Simulation summary

tetragonal PdHg(101) on cubic hafnium oxide (111) by r2SCAN+rVV10 with HSE06 band edges (remark: this method failed a lab check: a barrier's change between two metals on one substrate) → electron barrier 1.71 eV, hole barrier 3.72 eV
tetragonal silver pertechnetate (112)/monoclinic indium tantalate (010) by r2SCAN+rVV10 → work of separation 0.70 J/m², shortest distance across 2.19 Å, interface dipole 0.24 eV
hexagonal zinc(0001)/rhombohedral KNdS2(10-14) by r2SCAN+rVV10 → shortest distance across 2.40 Å, interface dipole 1.16 eV
1T-PdTe2(0001) on perovskite yttrium scandate (110) by r2SCAN+rVV10 with HSE06 band edges (remark: this method failed a lab check: a barrier's change between two metals on one substrate) → electron barrier 3.75 eV, hole barrier 2.56 eV
H as an interstitial at the interface of NiSi2(110) on Si(110), 1.59×10¹⁴ per cm² by HSE06 (remark: another sort of site lies lower; an idealized interface; the same calculation in r2SCAN failed its lab check) → electron barrier 0.42 eV, hole barrier 0.73 eV
hexagonal ruthenium(0001)/cubic gallium nitride (110) by r2SCAN+rVV10 → shortest distance across 2.18 Å, interface dipole 0.59 eV
magnesium pyrophosphate–silicon interface by dielectric-dependent PBE0 (remark: a learned potential made the glass; this method failed its lab check) → calculated insulator gap 8.891 eV
Pbca HfO2(010) on Fm-3m HfN(100) by r2SCAN+rVV10 (remark: this method missed its lab check) → electronic permittivity of the film along the normal 4.88
osmium(0001)–scheelite-type lead tungstate (001) interface by r2SCAN+rVV10 → spacing 2.14 Å
tetragonal calcium molybdate (112) covered by monoclinic NdCuS2(001) by r2SCAN+rVV10 with HSE06 band edges (remark: 4f levels left out) → valence offset (film less substrate) 3.32 eV, conduction offset (film less substrate) 0.58 eV
Fm-3m CeO2(111) on P-3m1 TiS2(0001) by r2SCAN+rVV10 → work of separation 0.49 J/m², shortest distance across 1.61 Å, interface dipole -1.66 eV
TaCr2 on AlSb(001) by r2SCAN with HSE06 band edges (remark: this method failed its lab check) → electron barrier 1.11 eV, hole barrier 0.46 eV
cubic Sr3SnO(110)/chalcopyrite CaGeN2(110) by r2SCAN+rVV10 → shortest distance across 2.44 Å, interface dipole -1.13 eV
silicon(110)/vanadium monoboride interface by r2SCAN with HSE06 band edges (remark: this method failed its lab check) → electron barrier 0.53 eV, hole barrier 0.59 eV
zircon-type NbBO4(110)/orthorhombic indium vanadate (001) by r2SCAN+rVV10 → work of separation 1.57 J/m², shortest distance across 1.98 Å, interface dipole 1.68 eV
cubic scandium monoselenide (100) on triclinic HZO(101) [baddeleyite (-101)] by r2SCAN+rVV10 with HSE06 band edges (remark: this method failed a lab check: a barrier's change between two metals on one substrate) → electron barrier 0.43 eV, hole barrier 4.94 eV